Ag at an Zr site in a-ZrB$_{2}$, mean over sites
functional: PBEsol on r2SCAN geometries
remark: not checked against measurements; a learned potential made the glass; some hops differ from the host atom's; some hops end in hardly any well; sites were chosen for an easy hop of the host's atom
activation energy of the vacancy hop relative to Zr's own (barrier difference less binding): -1.26 eV